crystal, space group, theory, remark, highest optical phonon frequency at Γ [cm^-1]
Ta2Pd3, I4/mmm, SevenNet-l3i5 (machine-learned potential), without LO-TO splitting, 183
cubic MgTiZn2, "Fm-3m, cubic", DFT-PBEsol, without LO-TO splitting, 275
MoRu2Ni2, I4mm, SevenNet-0 (machine-learned potential), without LO-TO splitting, 271
hexagonal BaPdO3, "P63mc, hexagonal", SevenNet-0 (machine-learned potential), without LO-TO splitting, 613
tetragonal HfTiMnRh, "P4mm, tetragonal", PET-OMat-S (machine-learned potential), without LO-TO splitting, 305
tetragonal TiNbV, "P4/nmm, tetragonal", DFT-PBEsol, without LO-TO splitting, 261
orthorhombic Sc2HfNiCu2Al3, "Amm2, orthorhombic", DFT-PBEsol, without LO-TO splitting, 321
orthorhombic Ni5Ga6, "Immm, orthorhombic", SevenNet-0 (machine-learned potential), without LO-TO splitting, 248
Zr3GaO, Cmcm, SevenNet-0 (machine-learned potential), without LO-TO splitting, 404
cubic IrCoCuAl, "F-43m, cubic", DFT-PBEsol, without LO-TO splitting, 332
CuSiAsS, R3m, DFT-PBEsol, without LO-TO splitting, 548
tetragonal VIr3In2, "P4/mmm, tetragonal", DFT-PBEsol, without LO-TO splitting, 289